Computed values

AuNaTe4 (P2/c) / PBEsol / average of the 6 shortest interatomic distances from the Na site 3.241 Å